| Formula | Case | Theory | Remark | Result |
|---|---|---|---|---|
| m-HfO$_2$ | (Ba$_{\mathrm{Hf}}$–Ta$_{\mathrm{Hf}}$) defect complex, total spin moment of 0 μB in the -1 charge state and 1 μB in the -2 charge state | hybrid DFT (HSE06) | - | mass-weighted displacement ΔQ between the charge states (-1/-2) 2.39 amu^½ Å; largest displacement of an atom between the charge states (-1/-2) 0.25 Å |
| Si-I | (Bi$_{\mathrm{Si}}$–Pt$_{\mathrm{Si}}$) defect complex, total spin moment of 0 μB in the +1 charge state and 1 μB in the 0 charge state | DFT (r2SCAN) | the spin is unsure | mass-weighted displacement ΔQ between the charge states (+1/0) 7.23 amu^½ Å; largest displacement of an atom between the charge states (+1/0) 0.34 Å |
| wurtzite GaN | (P$_{\mathrm{N}}$–Ga$_{\mathrm{i}}$) defect complex, total spin moment of 1 μB in the +2 charge state and 0 μB in the +1 charge state | HISS | one charge is never the lowest (negative U) | mass-weighted displacement ΔQ between the charge states (+2/+1) 3.74 amu^½ Å; largest displacement of an atom between the charge states (+2/+1) 0.41 Å |
| 4H-SiC | (Si$_{\mathrm{C}}$–F$_{\mathrm{i}}$) defect complex, at the k site of C, total magnetic moment 0 μ_B for q = +3 and 1 μ_B for q = +2 | hybrid DFT (HSE06) | one charge is never the lowest (negative U) | mass-weighted displacement ΔQ between the charge states (+3/+2) 3.46 amu^½ Å; largest displacement of an atom between the charge states (+3/+2) 0.39 Å |